Within GGA-PBEsol, chalcopyrite silver aluminum diselenide (I-42d, No. 122) (-2% uniaxial strain along [100]) is found to have a min. optical phonon freq. at Γ (imag. as negative) of 23.31 cm-1.